Simulation summary

* Au7F48PbSb7Tc (space group P-1, #2): r2SCAN+rVV10 theoretical density 6.08 g/cm³, cohesive energy per atom 3.58 eV per atom
* IrRu3Te8 (space group Pnma, #62): r2SCAN theoretical density 8.95 g/cm³, signed distance to the hull of all other phases (positive above) 7 meV atom⁻¹, cohesive energy per atom 4.06 eV per atom, total density of states (TDOS) at EF 0.09 per eV per atom
* SbSn2Te (space group R-3m, #166): r2SCAN+rVV10 theoretical density 6.80 g/cm³, signed distance to the hull of all other phases (positive above) 34 meV atom⁻¹, cohesive energy per atom 3.17 eV per atom, total density of states (TDOS) at EF 0.56 per eV per atom
* CHf5Ni15 (space group P63mc, #186), no spin: r2SCAN theoretical density 11.41 g/cm³, cohesive energy per atom 5.61 eV per atom, total density of states (TDOS) at EF 0.262 per eV per atom
* Ga4KNiZn (space group P4/mmm, #123): r2SCAN theoretical density 5.28 g/cm³, signed distance to the hull of all other phases (positive above) 216 meV atom⁻¹, cohesive energy per atom 2.68 eV per atom, total density of states (TDOS) at EF 0.45 per eV per atom
* CsSc13Hf2Se12S12 (space group P2/m): r2SCAN+rVV10 theoretical density 3.73 g/cm³, cohesive energy per atom 5.44 eV per atom
* BeTeO4 (space group I-4): r2SCAN theoretical density 3.75 g/cm³, cohesive energy per atom 4.38 eV per atom
* K3Mo2O8 (space group C2/m, #12): r2SCAN+U theoretical density 3.24 g/cm³, signed distance to the hull of all other phases (positive above) 86 meV atom⁻¹